Computed values

## Hf2 S1 Se5 Sn1 (space group #8)
HSE06+D3 results
theoretical E_gap: 0.83 eV

## As4 Cd1 Ge2 Zn1 (space group #1)
HSE06 results
theoretical E_gap: 0.74 eV

## (100) P2 Ru2 Sc1 surface (space group #139), film 6.0 angstroms in thickness
r2SCAN results
theoretical E_gap: 0.00 eV

## MgScAu2 (space group Fm-3m), (110) surface, 14.0 Å film
LDA results
theoretical E_gap: 0.00 eV